Computed values

| formula | symmetry | method | Fröhlich parameter max(αe, αh) with r²SCAN phonons |
|---|---|---|---|
| ordered ZnTe₀.₇₅Se₀.₂₅ | No. 121 | r2SCAN's bands and phonons, by Fröhlich's formula | 0.6 |
| AgAlTe₂ | No. 122 | r2SCAN's bands and phonons, by Fröhlich's formula | 0.4 |